DFT results

Mn2Ir [C2/m], at 9 GPa
functional: r²SCAN
volume: 12 Å³/atom

AuCuBi₂O₂Se₂ [No. 115]
functional: HSE06
volume: 18 Å³/atom

ordered PbS₀.₂₅Se₀.₅Te₀.₂₅ [No. 123]
functional: GGA-PBEsol
volume: 29 Å³/atom

PtCoGeSi [No. 99]
functional: rSCAN
volume: 14 Å³/atom